Simulation summary

Ruddlesden-Popper Ba2ZrO4 (I4/mmm), (100) facet, 6.3-Å-thick slab
functional: PBEsol
computed E_gap: 2.41 eV